DFT results

amorphous multicomponent oxide with In, Ga and Zn cations in a mole ratio of 2:1:1, O atom (neighbours Zn at 1.85 Å (which has 3 O), In at 2.07 Å (4 O), In at 2.17 Å (6 O); 3.17 Å from the defect) at an O vacancy (charge +1; the missing O was bonded to 1 In, 1 Ga and 1 Zn; nearest metals Ga at 1.6 Å, In at 2.3 Å, Zn at 2.6 Å, Ga at 3.4 Å and Zn at 3.5 Å)
functional: LAK on r²SCAN geometries
remark: not checked against measurements; a learned potential made the glass; this form is never the stable one in HSE06
oxygen-17 isotropic hyperfine coupling (HFC): -38.8 MHz
principal value of A(¹⁷O) with the smallest magnitude: -25.9 MHz
intermediate-magnitude ¹⁷O A-tensor principal component: -26.6 MHz
principal ¹⁷O hyperfine coupling constant of largest magnitude: -64.0 MHz

amorphous multicomponent oxide with In, Ga and Zn cations in a mole ratio of 1:3:2, O atom (neighbours Ga at 1.83 Å (which has 4 O), Ga at 1.88 Å (3 O), Ga at 1.90 Å (4 O); 3.08 Å from the defect) at an O vacancy holding one H (charge 0; as H on metal; the missing O was bonded to 3 Ga; nearest metals Ga at 1.9 Å, Ga at 1.9 Å, Ga at 2.0 Å, Ga at 3.3 Å and Ga at 3.3 Å)
functional: LAK on r²SCAN geometries
remark: not checked against measurements; a learned potential made the glass; it may ionize in a larger cell; this form is never the stable one in HSE06
oxygen-17 isotropic hyperfine coupling (HFC): -81.0 MHz
principal value of A(¹⁷O) with the smallest magnitude: -73.0 MHz
intermediate-magnitude ¹⁷O A-tensor principal component: -74.0 MHz
principal ¹⁷O hyperfine coupling constant of largest magnitude: -97.0 MHz

amorphous gallium-zinc oxide (2:1 Ga:Zn), O atom (neighbours Ga at 1.85 Å (which has 3 O), Ga at 1.86 Å (4 O), Zn at 1.90 Å (4 O); 2.89 Å from the defect) at an O vacancy (charge +1; the missing O was bonded to 2 Ga and 1 Zn; nearest metals Ga at 1.6 Å, Zn at 2.0 Å, Ga at 2.5 Å, Zn at 2.9 Å and Ga at 3.1 Å)
functional: DFT (r2SCAN)
remark: not checked against measurements; a learned potential made the glass; this form is never the stable one in HSE06
oxygen-17 isotropic hyperfine coupling (HFC): -43.3 MHz
principal value of A(¹⁷O) with the smallest magnitude: -34.1 MHz
intermediate-magnitude ¹⁷O A-tensor principal component: -34.5 MHz
principal ¹⁷O hyperfine coupling constant of largest magnitude: -61.4 MHz

amorphous indium-gallium oxide (2:1 In:Ga), O atom (neighbours In at 2.09 Å (which has 3 O), In at 2.12 Å (6 O), In at 2.14 Å (5 O); 2.69 Å from the defect) at an O vacancy (charge +1; the missing O was bonded to 3 In; nearest metals In at 1.9 Å, In at 2.1 Å, In at 2.3 Å, In at 3.4 Å and In at 3.4 Å)
functional: LAK on r²SCAN geometries
remark: not checked against measurements; a learned potential made the glass; this form is never the stable one in HSE06
oxygen-17 isotropic hyperfine coupling (HFC): -56.0 MHz
principal value of A(¹⁷O) with the smallest magnitude: -46.9 MHz
intermediate-magnitude ¹⁷O A-tensor principal component: -47.3 MHz
principal ¹⁷O hyperfine coupling constant of largest magnitude: -73.9 MHz

amorphous InGaZnO4 (cooled at 3 K/ps), O atom (neighbours Ga at 1.95 Å (which has 4 O), Zn at 1.98 Å (4 O), Ga at 2.06 Å (5 O), Zn at 2.11 Å (4 O); H at 2.26 Å; 2.26 Å from the defect) at interstitial H (charge 0; as H on metal; nearest metals Zn at 1.8 Å, Ga at 2.1 Å, Ga at 2.4 Å, Ga at 2.6 Å and Ga at 3.3 Å)
functional: HSE06 on r²SCAN geometries
remark: a learned potential made the glass; the structure isn't a minimum in HSE06; this form is never the stable one in HSE06
oxygen-17 isotropic hyperfine coupling (HFC): -46.0 MHz
principal value of A(¹⁷O) with the smallest magnitude: -21.0 MHz
intermediate-magnitude ¹⁷O A-tensor principal component: -21.0 MHz
principal ¹⁷O hyperfine coupling constant of largest magnitude: -96.0 MHz

amorphous multicomponent oxide with In, Ga and Zn cations in a mole ratio of 1:1:4, O atom (neighbours Ga at 1.89 Å (which has 5 O), Zn at 2.04 Å (4 O), Ga at 2.08 Å (5 O), In at 2.25 Å (5 O); H at 2.21 Å; 2.21 Å from the defect) at interstitial H (charge 0; as H on metal; nearest metals Zn at 1.8 Å, Zn at 2.1 Å, Ga at 2.4 Å, Zn at 2.4 Å and Zn at 2.9 Å)
functional: DFT (r2SCAN)
remark: a learned potential made the glass; this form is never the stable one in HSE06
oxygen-17 isotropic hyperfine coupling (HFC): -30.2 MHz
principal value of A(¹⁷O) with the smallest magnitude: -11.9 MHz
intermediate-magnitude ¹⁷O A-tensor principal component: -12.0 MHz
principal ¹⁷O hyperfine coupling constant of largest magnitude: -66.8 MHz

amorphous gallium-zinc oxide (1:5 Ga:Zn), O atom (neighbours Zn at 1.83 Å (which has 3 O), Zn at 1.89 Å (4 O), Zn at 1.94 Å (4 O), Zn at 2.25 Å (5 O); 2.66 Å from the defect) at interstitial H (charge 0; as H on metal; nearest metals Zn at 1.7 Å, Zn at 1.8 Å, Zn at 3.0 Å, Zn at 3.1 Å and Zn at 3.3 Å)
functional: LAK on r²SCAN geometries
remark: a learned potential made the glass; this form is never the stable one in HSE06
oxygen-17 isotropic hyperfine coupling (HFC): -25.8 MHz
principal value of A(¹⁷O) with the smallest magnitude: -1.9 MHz
intermediate-magnitude ¹⁷O A-tensor principal component: -2.2 MHz
principal ¹⁷O hyperfine coupling constant of largest magnitude: -73.4 MHz

amorphous gallium-zinc oxide (5:1 Ga:Zn), O atom (neighbours Ga at 1.88 Å (which has 4 O), Zn at 2.08 Å (4 O), Ga at 2.10 Å (4 O), Ga at 2.15 Å (6 O); 2.76 Å from the defect) at an O vacancy (charge +1; the missing O was bonded to 3 Ga and 1 Zn; nearest metals Ga at 1.6 Å, Ga at 1.9 Å, Zn at 2.6 Å, Ga at 2.8 Å and Ga at 3.6 Å)
functional: LAK on r²SCAN geometries
remark: not checked against measurements; a learned potential made the glass; this form is never the stable one in HSE06
oxygen-17 isotropic hyperfine coupling (HFC): -40.2 MHz
principal value of A(¹⁷O) with the smallest magnitude: -30.2 MHz
intermediate-magnitude ¹⁷O A-tensor principal component: -30.4 MHz
principal ¹⁷O hyperfine coupling constant of largest magnitude: -60.0 MHz

amorphous In-Zn oxide (In:Zn = 1:3), O atom (neighbours Zn at 1.96 Å (which has 4 O), Zn at 2.01 Å (4 O), Zn at 2.04 Å (4 O), In at 2.27 Å (5 O); 2.68 Å from the defect) at interstitial H (charge 0; as H on metal; nearest metals Zn at 1.7 Å, Zn at 2.1 Å, Zn at 2.8 Å, Zn at 3.0 Å and Zn at 3.1 Å)
functional: HSE06 on r²SCAN geometries
remark: a learned potential made the glass; the structure isn't a minimum in HSE06; this form is never the stable one in HSE06
oxygen-17 isotropic hyperfine coupling (HFC): -25.2 MHz
principal value of A(¹⁷O) with the smallest magnitude: -12.7 MHz
intermediate-magnitude ¹⁷O A-tensor principal component: -13.0 MHz
principal ¹⁷O hyperfine coupling constant of largest magnitude: -49.9 MHz

amorphous In-Ga oxide (In:Ga = 1:2), O atom (neighbours In at 2.15 Å (which has 6 O), In at 2.17 Å (6 O), In at 2.18 Å (5 O); 3.96 Å from the defect) at an O vacancy holding one H (charge 0; as H on metal; the missing O was bonded to 2 In and 1 Ga; nearest metals Ga at 1.6 Å, In at 2.2 Å, In at 2.7 Å, Ga at 3.1 Å and Ga at 3.4 Å)
functional: HSE06 on r²SCAN geometries
remark: not checked against measurements; a learned potential made the glass; this form is never the stable one in HSE06
oxygen-17 isotropic hyperfine coupling (HFC): -109 MHz
principal value of A(¹⁷O) with the smallest magnitude: -97.0 MHz
intermediate-magnitude ¹⁷O A-tensor principal component: -98.0 MHz
principal ¹⁷O hyperfine coupling constant of largest magnitude: -132 MHz

amorphous indium-gallium oxide (1:5 In:Ga), O atom (neighbours Ga at 1.84 Å (which has 4 O), Ga at 1.85 Å (4 O), Ga at 1.96 Å (5 O); H at 2.12 Å; 2.12 Å from the defect) at interstitial H (charge 0; as unbonded H; nearest metals Ga at 2.2 Å, Ga at 2.9 Å, Ga at 3.0 Å, Ga at 3.1 Å and Ga at 3.1 Å)
functional: DFT (r2SCAN)
remark: a learned potential made the glass; this form is never the stable one in HSE06
oxygen-17 isotropic hyperfine coupling (HFC): -53.7 MHz
principal value of A(¹⁷O) with the smallest magnitude: -37.7 MHz
intermediate-magnitude ¹⁷O A-tensor principal component: -37.8 MHz
principal ¹⁷O hyperfine coupling constant of largest magnitude: -85.6 MHz

amorphous gallium-zinc oxide (1:2 Ga:Zn), O atom (neighbours Ga at 1.81 Å (which has 3 O), Ga at 1.86 Å (4 O), Zn at 2.18 Å (5 O); 3.13 Å from the defect) at an O vacancy holding one H (charge 0; as H on metal; the missing O was bonded to 2 Ga and 1 Zn; nearest metals Zn at 1.6 Å, Ga at 1.8 Å, Zn at 3.0 Å, Ga at 3.0 Å and Zn at 3.4 Å)
functional: HSE06 on r²SCAN geometries
remark: not checked against measurements; a learned potential made the glass; this form is never the stable one in HSE06
oxygen-17 isotropic hyperfine coupling (HFC): -19.4 MHz
principal value of A(¹⁷O) with the smallest magnitude: -5.4 MHz
intermediate-magnitude ¹⁷O A-tensor principal component: -6.0 MHz
principal ¹⁷O hyperfine coupling constant of largest magnitude: -46.8 MHz